Calculated properties

| compound | symmetry | system | theory | remark | result | expt. |
|---|---|---|---|---|---|---|
| Li4OI2 | I4/mmm | sheet, 2 layers | MACE-MPA-0+D3(BJ) (machine-learned potential) | - | cleavage energy 0.50 J m⁻² | - |
| AlGaInN3 | P3m1 | point defect Al_Ga^0 (site 1 of 2), 36-atom cell | GGA-PBEsol | - | mean radial displacement of the defect's first coordination shell (positive outward) -0.048 Å; maximum atomic displacement in the host lattice 0.049 Å | - |
| AlGa3Sb3Bi | Pmm2 | - | PBE+D3(BJ) | doubtful: it includes the strain energy of another functional's geometry | enthalpy of mixing ΔH_mix from the Pmm2 end members Ga4Sb3Bi and Al4Sb3Bi 6.198 meV atom⁻¹ | - |
| θ-CuAl2 | - | point defect Au_Cu, 1 in 8 | GGA-PBE | doubtful: it includes the strain energy of another functional's geometry | substitution energy -0.13 eV | - |
| CdZn3Te4 | P-43m | - | GGA-PBEsol | - | theoretical E_gap 1.16 eV | - |
| Al3Ga2InAs5P | Cm | - | GFN1-xTB (tight binding) | - | volume 22.8 Å³ per atom | - |
| GeSi2N4 | P21/m | (010) surface, 5.9 Å film | DFT-LDA | - | mean NN distance 1.679 Å; separation of the film's two opposite outermost atomic planes 4.912 Å; minimum atomic pair distance r_min 1.602 Å | - |
| rock salt HfN | - | (0 0 1) face, 11.2 Å film | GGA-PBE | - | work function 1.96 eV | HfN (Fm-3m): work function = 3.7 eV |